Computed values

With r2SCAN meta-GGA, we obtain for V2NiSi [P4/mmm, No. 123] a width of hyperbolic range of 0.00 eV and a mean interband ε2 from 800 to 2500 nm of 38.
With r2SCAN meta-GGA, we obtain for Zr2IrSi [P2_1/m, No. 11] a width of hyperbolic range of 0.00 eV and a mean interband ε2 from 800 to 2500 nm of 36.
With r2SCAN meta-GGA, we obtain for Ho3Ir [Pnma, No. 62] a width of hyperbolic range of 0.00 eV and a mean interband ε2 from 800 to 2500 nm of 36.
With r2SCAN meta-GGA, we obtain for Mg5Rh4Ag [P4/mmm, No. 123] a width of hyperbolic range of 0.00 eV and a mean interband ε2 from 800 to 2500 nm of 30.
Calculations on Ba3Au2 [P-3m1, No. 164] with r2SCAN meta-GGA yield a width of hyperbolic range of 0.00 eV and a mean interband ε2 from 800 to 2500 nm of 27.
With r2SCAN meta-GGA, we obtain for Mg2AgGa7 [P-4m2, No. 115] a width of hyperbolic range of 0.00 eV and a mean interband ε2 from 800 to 2500 nm of 44.
Calculations on Sr2CaPd4Sn3 [P-4m2, No. 115] with r2SCAN meta-GGA yield a width of hyperbolic range of 0.00 eV and a mean interband ε2 from 800 to 2500 nm of 33.
Calculations on V2CoIr [P4/mmm, No. 123] with r2SCAN meta-GGA yield a width of hyperbolic range of 0.00 eV and a mean interband ε2 from 800 to 2500 nm of 37.
Calculations on Ni3Zn2Ga2 [R-3m, No. 166] with r2SCAN meta-GGA yield a width of hyperbolic range of 0.00 eV and a mean interband ε2 from 800 to 2500 nm of 30.
With r2SCAN meta-GGA, we obtain for ordered AgIn0.5Al0.5 [Pmm2, No. 25] a width of hyperbolic range of 0.00 eV and a mean interband ε2 from 800 to 2500 nm of 51.
Calculations on Pd2Zn3In [P6/mmm, No. 191] with r2SCAN meta-GGA yield a width of hyperbolic range of 0.00 eV and a mean interband ε2 from 800 to 2500 nm of 21.
Calculations on La4Cu2Au5 [P2/m, No. 10] with r2SCAN meta-GGA yield a width of hyperbolic range of 0.00 eV and a mean interband ε2 from 800 to 2500 nm of 40.
With r2SCAN meta-GGA, we obtain for CaAg2In [P63/mmc] a width of hyperbolic range of 0.00 eV and a mean interband ε2 from 800 to 2500 nm of 37.
With r2SCAN meta-GGA, we obtain for Y2RhGa2 [C2/m, No. 12] a width of hyperbolic range of 0.00 eV and a mean interband ε2 from 800 to 2500 nm of 36.
Calculations on La3NiRh [C2/m, No. 12] with r2SCAN meta-GGA yield a width of hyperbolic range of 0.00 eV and a mean interband ε2 from 800 to 2500 nm of 35.
Calculations on HoNi4As2 [P4_2/mnm, No. 136] with r2SCAN meta-GGA yield a width of hyperbolic range of 0.00 eV and a mean interband ε2 from 800 to 2500 nm of 40.
Calculations on Ni2RhBi4 [C2/m, No. 12] with r2SCAN meta-GGA yield a width of hyperbolic range of 0.00 eV and a mean interband ε2 from 800 to 2500 nm of 50.
With r2SCAN meta-GGA, we obtain for Y2Ag2In3 [C2/m, No. 12] a width of hyperbolic range of 0.00 eV and a mean interband ε2 from 800 to 2500 nm of 40.
With r2SCAN meta-GGA, we obtain for SrPd4Si2 [P4_2/mnm, No. 136] a width of hyperbolic range of 0.00 eV and a mean interband ε2 from 800 to 2500 nm of 36.
Calculations on ScZrAl2 [Cmmm, No. 65] with r2SCAN meta-GGA yield a width of hyperbolic range of 0.00 eV and a mean interband ε2 from 800 to 2500 nm of 32.
With r2SCAN meta-GGA, we obtain for Sc2NiRh [P4/mmm] a width of hyperbolic range of 0.00 eV and a mean interband ε2 from 800 to 2500 nm of 33.
Calculations on BaMgAgAl2 [Imm2, No. 44] with r2SCAN meta-GGA yield a width of hyperbolic range of 0.00 eV and a mean interband ε2 from 800 to 2500 nm of 28.
Calculations on SrPd4In2Ga [R-3m, No. 166] with r2SCAN meta-GGA yield a width of hyperbolic range of 0.00 eV and a mean interband ε2 from 800 to 2500 nm of 21.
Calculations on Ba3Zn9In2 [Immm, No. 71] with r2SCAN meta-GGA yield a width of hyperbolic range of 0.00 eV and a mean interband ε2 from 800 to 2500 nm of 49.